{"formula": "wurtzite Al0.67Sc0.33N(0001) film sandwiched between Ti-terminated TiN(111) electrodes under short-circuit conditions", "case": "8 cation planes thick, ordered alloy with zigzag chains of the rarer cation, rock-salt TiN strained to fit the film, single domain, with Si in place of all the outermost cations at its top interface, polarized toward the top interface", "xc": "r2SCAN+rVV10", "remark": "not checked against measurements; the electrode is strained by up to 5.6%", "out-of-plane electric field E_film (negative if opposed to the polarization P) [MV/cm]": 7.1}